First-principles data

| crystal | symmetry | system | experiment | method | result |
|---|---|---|---|---|---|
| baddeleyite-type TiO2 | P21/c | - | density 4.72 g/cm³ (akaogiite) | r2SCAN | length of lattice vector a 4.809 angstrom; b lattice parameter 4.878 angstrom; lattice constant c 5.035 angstrom; ρ 4.558 g/cm³; mean nearest-neighbour (NN) spacing 1.919 angstrom; average bond length from Ti to its 7 closest atoms 2.027 angstrom |
| Zn3S2Se | P63mc, No. 186 | - | - | r2SCAN | length of lattice vector a 3.870 angstrom; lattice constant c 19.07 angstrom |
| alpha-AgAlO2 | - | Cd_Ag, sublattice concentration 1/7 | - | r2SCAN | length of lattice vector a 2.881 angstrom; lattice constant c 18.59 angstrom; average distance from the dopant site to its 2 nearest neighbors 2.205 angstrom; relative variation of the volume per atom 1.115 % |
| MgCd2ZnSe4 | Pm, No. 6 | - | - | r2SCAN | length of lattice vector a 6.911 angstrom; b lattice parameter 4.213 angstrom; lattice constant c 7.320 angstrom |
| Si7C2Ge5 | C2 | Ga substituting for Si (site 2 of 4), 3.57% Ga | - | r2SCAN | length of lattice vector a 11.56 angstrom; b lattice parameter 5.233 angstrom; lattice constant c 8.171 angstrom; average distance from the dopant site to its nearest neighbor 2.063 angstrom; relative variation of the volume per atom 0.393 % |
| Sc4ZrAg | P4/mmm | - | - | r2SCAN | length of lattice vector a 3.237 angstrom; lattice constant c 13.21 angstrom; ρ 4.545 g/cm³; mean nearest-neighbour (NN) spacing 3.082 angstrom; shortest interatomic distance 2.956 angstrom |
| MgCd4ZnTe6 | P3m1, No. 156 | Ag_Cd (site 3 of 4), sublattice concentration 1/12 | - | r2SCAN | length of lattice vector a 4.543 angstrom; lattice constant c 22.60 angstrom; average distance from the dopant site to its 4 nearest neighbors 2.769 angstrom; relative variation of the volume per atom -0.700 % |
| BaCu2O2 | I41/amd, No. 141 | K_Ba, sublattice concentration 1/6 | - | r2SCAN | length of lattice vector a 5.755 angstrom; lattice constant c 9.966 angstrom; average distance from the dopant site to its 6 nearest neighbors 2.913 angstrom; relative variation of the volume per atom 0.117 % |